LiNa₂S₃ (space group Amm2, orthorhombic) was studied in HSE06 (remark: doubtful: it includes the strain energy of another functional's geometry), where its energy of mixing from NaS and LiS in the P-62m structure equals 38.93 meV/atom.